DFT results

* near-interfacial Si DB (back bonds to 2 O and 1 Si) in the SiO<sub>2</sub>/Si<sub>0.75</sub>Ge<sub>0.25</sub>(110) structure with Si<sub>0.75</sub>Ge<sub>0.25</sub> constrained in-plane to the Si lattice, 1.4 Å into the amorphous SiO2 from interface 1, total charge 0, reaction: Si• + NH3 → Si-NH2 + H: RPBE + transition-state theory with a kT/h prefactor (remark: one path at one site in one model; the bonds that change differ from those named; the released atom ends up bonded, not free; only one step of a longer route, starting from an intermediate; not checked against measurements) log10 of the zero-point-corrected reverse rate per second (at 125 °C) 6.7, log10 of the zero-point-corrected reverse rate per second (at 400 °C) 9.5